Calculated properties

Within LAK with a full core hole on r²SCAN geometries, an O atom (neighbours Ga at 1.85 Å (which has 4 O), Zn at 1.99 Å (4 O), In at 2.07 Å (4 O); 2.1 Å from the defect) at an O vacancy (charge +2; the missing O was bonded to 2 In and 1 Zn; nearest metals In at 2.5 Å, In at 2.5 Å, Zn at 2.6 Å, Ga at 2.7 Å and Ga at 3.4 Å) in amorphous In-Ga-Zn oxide (In:Ga:Zn = 2:1:1) (remark: such values missed their lab check; a learned potential made the glass) is found to have a shift of the onset of the O K-edge absorption (relative to the same atom without the defect) of 0.08 eV and a shift of the centroid of the O K-edge absorption (relative to the same atom without the defect) of 0.42 eV.
yttrium interstitial in amorphous W4N (largest interstitial voids as initial sites, relaxed, arithmetic mean over sites) was studied in r2SCAN meta-GGA (remark: not checked against measurements; a learned potential made the glass), where its solution energy (against bulk Y) equals 0.62 eV.
a shorted capacitor of polar (Pca21) Hf0.5Zr0.5O2 (001) between O-ended RuO2(100) electrodes (8 cation planes thick, ordered alloy, rutile RuO2 strained to fit the film, abrupt single-domain model, polarization counted from cubic fluorite, with 1 O added for each outermost cation at its top interface, polarized toward the top interface) was studied in spin-polarized r²SCAN+rVV10 on geometries relaxed without spin (remark: the same calculation in HSE06 missed its lab check; carriers spilled into the film in r2SCAN+rVV10, so barriers and fields reflect a pinned band edge, not the interface), where its electron barrier (interface that the polarization points away from) equals 3.72 eV, its electron barrier (interface that the polarization points toward) equals 5.19 eV, its hole barrier (interface that the polarization points away from) equals 0.96 eV and its hole barrier (interface that the polarization points toward) equals -0.52 eV.
A Pd interstitial in Al8SbAs7 (space group F-43m) (ordered phase of the alloy) was studied in DD-RSH-CAM (remark: a lower state may be missing; this method missed its lab check on levels), where its zero phonon line (electron capture at charge +1) equals 1.57 eV, its relaxation energy (electron capture at charge +1) equals 0.21 eV, its emission peak if radiative (electron capture at charge +1) equals 1.36 eV and its emission width at 300 K (electron capture at charge +1) equals 0.26 eV.
Within r²SCAN+rVV10, a surface O atom (bonded to Cu, and to C and Al of the adsorbate; 0.7 Å above the adsorbate-free surface's top heavy atom) beside reacted AlMe3 (split into CH3Al (on O), CH3 (on O) and CH3CuO (with CuO from the slab, with no bond to the surface)) on bare Cu2O(111) (coverage 0.81 per nm²) (remark: another termination may be more stable; the surface is metastable, as it has a lower form; includes a rearrangement of the slab; other products may be lower) is found to have a bond length O-Cu of 1.96 Å, a bond length O-C (to the adsorbate) of 1.43 Å and a bond length O-Al (to the adsorbate) of 1.80 Å.
A pair made of a Be-for-Al substitution and a Ti-for-Al substitution in wurtzite AlN (charge +1, spin 1/2, about Cs symmetry, nucleus: Al with 4 N at 1.89 to 1.90 Å, 2.84 Å from the atom with the most spin) was studied in PBEsol on HSE06 geometries, where its quadrupole coupling eQVzz/h of ²⁷Al equals 1.57 MHz and its net spin on the atom (in its Voronoi cell) equals -0.002 electrons.
Within HISS, O interstitial near the amorphous Al2O3/amorphous InGaZn4O7 interface (4.4 Å deep in the amorphous Al2O3 measured from interface #1, number of Al bonds 3 for charge +2 e and 4 for charge -2 e) (remark: one site in one model; a metastable level in HSE06; the same calculation in HSE06 missed its lab check) is found to have a transition level above valence band of amorphous InGaZn4O7 (-1/-2) of 1.08 eV.
Within transition-state theory on r²SCAN+rVV10 with PBEsol's prefactor, one adsorbed Rh atom on an Pd(111) substrate (remark: this method missed its lab check on barriers; the slab's magnetism may be an artefact; only a scale, as the barrier is under 3 kT) is found to have a rate per path of hopping in the easiest direction (25 °C) of 1.5e+11 s⁻¹, a rate per path of hopping in the easiest direction (100 °C) of 2.6e+11 s⁻¹, a rate per path of hopping in the easiest direction (250 °C) of 4.9e+11 s⁻¹ and a rate per path of hopping in the easiest direction (400 °C) of 7e+11 s⁻¹.
A pair made of a H interstitial and a H interstitial in zinc-blende AlAs (space group F-43m) (charge 0, nearly D2d symmetry, local vibrational mode: the highest of 3, mainly a stretch of H-H) was studied in r2SCAN meta-GGA, where its anharmonic fundamental wavenumber (along this mode alone) equals 3628 cm-1, its anharmonic first-overtone wavenumber equals 6921 cm-1, its anharmonic fundamental wavenumber (with D in place of both H) equals 2634 cm-1, its anharmonic H/D wavenumber ratio equals 1.377 and its anharmonic change of the wavenumber (from the harmonic one) equals -8.1 %.
Within HSE06 hybrid DFT, an O vacancy near the interface of amorphous HfO2 on amorphous SiO2 (model 2) (0.3 Å into the amorphous HfO2 from interface 1, total charge 0, reaction: the O vacancy + H2 → 2 H on its cations) (remark: one path at one site in one model; the H2 is bound to the site; may include a change elsewhere in the stack; not checked against measurements) is found to have a reverse barrier of 1.33 eV.
An O atom (bonded to 2 In and 1 Ga; 3.84 Å from the defect) at an O vacancy with one H 3.6 Å away (charge -1; as H on metal; the missing O was bonded to 2 In, 1 Ga and 1 Zn; the metals nearest to the vacant site are Zn at 1.8 Å, In at 1.8 Å, Zn at 2.5 Å, In at 2.7 Å and In at 3.5 Å) in amorphous In-Ga-Zn-O (In:Ga:Zn = 4:1:1) was studied in HSE06 on r²SCAN geometries (remark: such values missed their lab check; a learned potential made the glass; it may ionize in a larger cell; metals trap two of the electrons, and in HSE06 such forms are almost never as stable as charge +1), where its quadrupole coupling C_Q of ¹⁷O equals 5.09 MHz.
VP2 (space group C2/m) (axes b < c < a) was studied in r²SCAN + Boltzmann transport with electron-phonon scattering (remark: this method missed its lab check), where its phonon-limited resistivity at 295 K (from the conductivity's mean over directions) equals 64.3 μΩ cm and its electron mean free path at 295 K, as ρλ over the phonon-limited resistivity equals 14.1 nm.
Si on Sb's site next to a vacancy of Sb in zinc-blende GaSb (space group F-43m) (charge +2, atom: Sb with 4 Ga at 2.60 to 2.69 Å, 4.4 Å from the defect) was studied in PBEsol ΔSCF on r²SCAN geometries (remark: such values missed their lab check, which had only other elements; one k-point can split like atoms by about 0.3 eV), where its core-level Sb 3d binding-energy shift (relative to the perfect crystal) equals 0.44 eV.
A Si atom (bonded to 4 O at 1.58 to 1.67 Å; 2.8 Å from the defect's centre; 1.8 Å into the amorphous SiO2 from the interface) at an N vacancy with added 2 H (charge +3; 0.3 Å into the amorphous SiO2 from the interface) in a stack of SiO2 on GaN(1-100) was studied in r²SCAN ΔSCF on HSE06 geometries (remark: atoms' shifts narrowly missed their lab check; one small model of the interface; atoms move off their sites; the passivant doesn't stay bonded at the defect; a lower structure may be missing; the frozen core made Si's shifts 12% too large in test molecules), where its core-level Si 2p binding-energy shift (relative to the same atom without the defect) equals 1.69 eV.
Within DFT (PBEsol), perovskite-type SrZrO3 in which zinc replaces 1 of the strontium atoms in 8 formula units (zero-stress equilibrium, Pm structure, pseudocubic a ≤ b ≤ c, single domain, 0 K, fixed strain) (remark: not checked against measurements; the cell is polar, so this may be a frozen ferroelectric's response) is found to have a permittivity between fields of ±1 MV/cm (along a) of 33.1, a polarization induced by 1 MV/cm (along a, in the stiffer sense) of 2.83 μC/cm² and an energy density stored at 1 MV/cm (along a, in the stiffer sense) of 1.42 J/cm³.
the dissociation of SiH3N(C(CH3)(NCH3))(CH3)* into Me-amd* and SiH3* on Co(0001) (Me-amd: N,N'-dimethylacetamidinate) was studied in harmonic transition-state theory on r²SCAN+rVV10//rev-vdW-DF2 (remark: the same calculation in rev-vdW-DF2 missed its lab check on barriers; it probably has a faster way to split; only an estimate, as no saddle converged; a reactant or product has no intact minimum), where its log10 of the backward rate constant in s⁻¹ (300 °C, per site at unit coverages) equals -8.8.